{"formula": "MgHgF4", "sg": "P21/c", "case": "(11-1) surface", "xc": "r2SCAN+rVV10", "electron affinity E_ea calculated with a semilocal XC functional [eV]": 5.63, "IE (semilocal DFT) [eV]": 8.52}
{"formula": "O8SiSn6(10-10) surface", "sg": "#186", "xc": "DFT-r2SCAN", "remark": "the crystal distorts in a learned potential", "electron affinity E_ea calculated with a semilocal XC functional [eV]": 3.36, "IE (semilocal DFT) [eV]": 5.45}
{"formula": "O12Rb2Si4U(010) surface", "sg": "#2", "xc": "r2SCAN+rVV10", "electron affinity E_ea calculated with a semilocal XC functional [eV]": 3.53, "IE (semilocal DFT) [eV]": 6.39}
{"formula": "LaVO4 (lanthanum orthovanadate)", "sg": "#14", "case": "(001)-oriented surface", "xc": "r2SCAN+rVV10", "electron affinity E_ea calculated with a semilocal XC functional [eV]": 3.87, "IE (semilocal DFT) [eV]": 7.80}